Simulation summary

Calculations on NiRhPdPt [I$\bar{4}$m2] with r2SCAN yield a ⟨ε$_2$^inter⟩ (800–2500 nm) of 71. Calculations on CsKEu$_2$Bi$_2$ [P4mm] with r2SCAN+rVV10 yield a width of the fully spin-polarized energy window below the VBM of 0.91 eV and an energy separation between the spin-up and spin-down conduction band minima of 0.10 eV. With r2SCAN, we obtain for Zr9O2N4 [P-3c1] a formation energy per atom of -1.83 eV atom⁻¹. With r2SCAN+U, we obtain for Li2Ni3RhO8 [C2/m] a m*$_{DOS}$ (electrons) of 2.2 mₑ, an effective conduction band density of states (300 K) of 8.1e+19 cm^-3, a gap to the next-higher conduction band in the same spin channel of 0.37 eV, a m$_h$ of 2.0 mₑ, a hole DOS effective mass of 2.7 mₑ and an effective valence band density of states (300 K) of 1.1e+20 cm^-3. Calculations on GdCrIrO$_6$ [P$\bar{3}$1c] with r2SCAN+U yield a width of the fully spin-polarized energy window below the VBM of 0.32 eV and an energy separation between the spin-up and spin-down conduction band minima of 3.19 eV. With r2SCAN, we obtain for CaIr$_6$Al$_{12}$ [R$\bar{3}$m] a position of the reflectivity dip of 690 nm and a dip reflectivity R$_{dip}$ of 34 %. With r2SCAN+rVV10, we obtain for Rb$_3$PrBi$_2$Se$_6$ [C2/m] an effective mass of holes in the a direction of 0.75 mₑ, a hole eff. mass (b direction) of 0.80 mₑ and an effective hole mass along the ab-plane normal of 21 mₑ. With r2SCAN, we obtain for LiLaRuH$_6$ [P3m1] a nearest-neighbour bond length d(Ru–H) of 1.70 Å, a nearest-neighbour bond length d(Li–H) of 2.00 Å and a nearest-neighbour bond length d(La–H) of 2.45 Å.